gas-phase reaction InF3(C2H4) → InF3 + C2H4 / a collision-limit estimate on ωB97M-V//PBE0-D3(BJ) (remark: not checked against measurements) / log10 of an upper bound on the high-pressure rate constant in s⁻¹ at 200 °C 7.8 / log10 of an upper bound on the high-pressure rate constant in s⁻¹ at 300 °C 9.2 / log10 of an upper bound on the high-pressure rate constant in s⁻¹ at 400 °C 10.2
gas-phase reaction GeCl3(NEt2) → GeCl2(NEt2) + Cl / a collision-limit estimate on r2SCAN-D4//PBE0-D3(BJ) (remark: not checked against measurements) / log10 of an upper bound on the high-pressure rate constant in s⁻¹ at 200 °C -21.2 / log10 of an upper bound on the high-pressure rate constant in s⁻¹ at 300 °C -14.5 / log10 of an upper bound on the high-pressure rate constant in s⁻¹ at 400 °C -9.8
gas-phase reaction Hf(NMe2)(OiPr)3 → Hf(NMe2)(OiPr)2 + OiPr / a collision-limit estimate on r2SCAN-D4//PBE0-D3(BJ) (remark: not checked against measurements) / log10 of an upper bound on the high-pressure rate constant in s⁻¹ at 200 °C -32.4 / log10 of an upper bound on the high-pressure rate constant in s⁻¹ at 300 °C -23.2 / log10 of an upper bound on the high-pressure rate constant in s⁻¹ at 400 °C -16.7
the gas-phase reaction SnMe3(NHEt) → SnMe3 + NHEt / a collision-limit estimate on ωB97M-V//PBE0-D3(BJ) (remark: not checked against measurements) / log10 of an upper bound on the high-pressure rate constant in s⁻¹ at 200 °C -13.2 / log10 of an upper bound on the high-pressure rate constant in s⁻¹ at 300 °C -7.6 / log10 of an upper bound on the high-pressure rate constant in s⁻¹ at 400 °C -3.7